Simulation summary

EuPbTe2 (R-3m), uniaxial [0001] strain of +1.6%, laterally clamped
functional: DFT (PBE)
net magnetization: 1.75 μB per atom